Calculated properties

Calculations on Cu2Al2Si3P7 (C2) (temperature: 1200) with PET-MAD yield a thermal expansion anisotropy (α_max − α_min along the cell axes) from 300 K to 1200 K in MD with a universal potential of 2.3 ppm/K. Calculations on YRu2B2 (Fddd, #70) (temperature: 1200) with PET-MAD yield a thermal expansion anisotropy (α_max − α_min along the cell axes) from 300 K to 1200 K in MD with a universal potential of 38.4 ppm/K.